DFT results

[DFT-PBEsol] InGeSb (space group R-3m, rhombohedral): elastic Debye temperature = 195.2 K
[DFT-r2SCAN] V2MoRu (space group P4/mmm, tetragonal): elastic Debye temperature = 507.4 K
[DFT-r2SCAN] AlBiO4 (space group Cmmm, orthorhombic): elastic Debye temperature = 548.8 K
[DFT-PBEsol] ZrMoSi (space group Pnma, orthorhombic): elastic Debye temperature = 498.5 K
[DFT-PBEsol] Au2CuSn (space group R3m, rhombohedral): elastic Debye temperature = 119.1 K
[DFT-PBEsol] La2SnSe (space group R-3m, rhombohedral): elastic Debye temperature = 208.3 K
[DFT-PBEsol] Ta3In (space group P4/mmm): elastic Debye temperature = 292.7 K
[PET-OMat-S (machine-learned potential)] W2IrPt (space group Pmmm, orthorhombic): elastic Debye temperature = 376.0 K
[DFT-PBEsol] GaAl2PAs2 (space group Immm, orthorhombic): elastic Debye temperature = 351.9 K
[DFT-PBEsol] YZn3Cu2 (space group Cmmm, orthorhombic): elastic Debye temperature = 345.7 K
[PET-MAD-S 1.6+D3(BJ) (machine-learned potential)] Ga2AlAs3 (space group C222, orthorhombic): elastic Debye temperature = 339.7 K
[DFT-PBEsol] Ca2AlSbO6 (space group C2/m, monoclinic): elastic Debye temperature = 630.5 K